DFT results

ErAgW2O8 (No. 12) by r2SCAN -> electron density of states mass 5.8 m_e, effective density of conduction states at 300 K 3.5e+20 per cm³, distance to the next conduction band 0.07 eV, hole mass 3.1 m_e, hole density of states mass 5.8 m_e, effective density of valence states at 300 K 3.5e+20 per cm³
KYSeS (No. 160) by r2SCAN+rVV10 -> electron density of states mass 1.4 m_e, effective density of conduction states at 300 K 4.3e+19 per cm³, distance to the next conduction band 2.31 eV, hole mass 0.82 m_e, hole density of states mass 1.6 m_e, effective density of valence states at 300 K 5.1e+19 per cm³
Rb2USnS4 (No. 10) by r2SCAN+rVV10 -> electron density of states mass 5.3 m_e, effective density of conduction states at 300 K 3.1e+20 per cm³, distance to the next conduction band of its spin 0.05 eV, hole mass 2.3 m_e, hole density of states mass 5.1 m_e, effective density of valence states at 300 K 2.9e+20 per cm³
SrCaNiF6 (No. 163) by r2SCAN+U -> electron density of states mass 25 m_e, effective density of conduction states at 300 K 3.2e+21 per cm³, distance to the next conduction band of its spin 0.00 eV, distance to the conduction bottom of the other spin 0.43 eV, hole density of states mass 30 m_e, effective density of valence states at 300 K 4.2e+21 per cm³